Compound & Space group & Case & Method & Remark & Result \\
\hline
Al3Sc & Pm-3m & Zn on Sc's site & PBEsol on r2SCAN geometries & not checked against measurements & defect formation energy of dissolved Zn, chemical potentials fixed by bulk Zn and bulk Sc 2.75 eV \\
a-C:H (36 at.% H, C$_{96}$H$_{54}$) & - & one CH4 molecule, at one cell's lowest site, centred 2.8 Å from the nearest atom of the undisturbed glass, closest contact H to H 2.33 Å & r2SCAN on r2SCAN+rVV10 geometries & not checked against measurements; the glass is a bond-switching model & ΔE$_{sol}$ (free gas → dissolved state, negative if exothermic) -0.13 eV \\
F-doped silicon oxide (SiOF) with 7 at.% F (amorphous Si$_{36}$F$_{8}$O$_{68}$ model) & - & one Cl2 molecule, at one cell's lowest site, centred 2.72 Å from the nearest atom of the undisturbed glass, closest contact Cl to O 2.97 Å & rev-vdW-DF2 on r2SCAN+rVV10 geometries & not checked against measurements; the glass is a bond-switching model & ΔE$_{sol}$ (free gas → dissolved state, negative if exothermic) -0.44 eV \\
carbon-doped oxide (SiCOH) with two CH3 for every three Si (amorphous Si$_{27}$C$_{18}$O$_{45}$H$_{54}$ model) & - & one Kr atom, at one cell's lowest site, centred 3.06 Å from the nearest atom of the undisturbed glass, closest contact Kr to H 3.27 Å & PBE0-D3(BJ) on r2SCAN+rVV10 geometries & not checked against measurements; the glass is a bond-switching model & ΔE$_{sol}$ (free gas → dissolved state, negative if exothermic) -0.24 eV \\
IrSi & Pnma & interstitial N, most stable site, N next to 1 Si and 3 Ir, N taken from NH3 with release of H2 & r2SCAN+rVV10 on rescaled r2SCAN geometries & not checked against measurements & solution energy without ZPE correction 2.67 eV; zero-point-corrected dissolution energy (zero-point term from r²SCAN) 2.27 eV \\
CoAl & Pm-3m & interstitial Cl, most stable site, Cl next to 4 Co and 2 Al, Cl taken from Cl2 gas & RPBE on rescaled r2SCAN geometries & not checked against measurements; run without spin, though r2SCAN would give the crystal moments; the small cell strains the interstitial, raising its energy & solution energy without ZPE correction 7.03 eV; zero-point-corrected dissolution energy (zero-point term from r²SCAN) 7.09 eV \\
an extra Li atom in amorphous ZrO2 & - & charge +1, Fermi level at mid-gap, mean over cells' lowest sites & HSE06 on r2SCAN geometries & not checked against measurements; a learned potential made the glass & dissolution energy with respect to a free Li atom -4.52 eV \\
SiO$_{2}$ in non-crystalline form & - & one HCl molecule, at one cell's lowest site, centred 3.35 Å from the nearest atom of the undisturbed glass, closest contact H to O 2.17 Å & PBE0-D3(BJ) on r2SCAN+rVV10 geometries & not checked against measurements; a learned potential made the glass & ΔE$_{sol}$ (free gas → dissolved state, negative if exothermic) -0.41 eV \\
an extra Mg atom in amorphous TiO2 & - & charge +2, Fermi level at mid-gap, mean over cells' lowest sites & DD-PBE0 on r2SCAN geometries & not checked against measurements; a learned potential made the glass & dissolution energy with respect to a free Mg atom -7.02 eV \\
a-SiC:H (42 at.% H, Si$_{40}$C$_{44}$H$_{60}$) & - & one triplet O2 molecule, at one cell's lowest site, centred 2.92 Å from the nearest atom of the undisturbed glass, closest contact O to H 2.63 Å & PBE0-D3(BJ) on r2SCAN+rVV10 geometries & not checked against measurements; the glass is a bond-switching model; the search can miss sites where the gas takes an electron or reacts & ΔE$_{sol}$ (free gas → dissolved state, negative if exothermic) -0.25 eV \\
IrO2 & P42/mnm & interstitial Ru & optB86b-vdW on r2SCAN geometries & not checked against measurements & dissolution energy of Ru, referenced to bulk Ru 4.79 eV \\
Mo & Im-3m & interstitial O, most stable site, O next to 6 Mo, O taken from O2 gas & PBEsol on rescaled r2SCAN geometries & the same calculation in r2SCAN missed its lab check on heats of solution & solution energy without ZPE correction -0.25 eV; zero-point-corrected dissolution energy (zero-point term from r²SCAN) -0.24 eV \\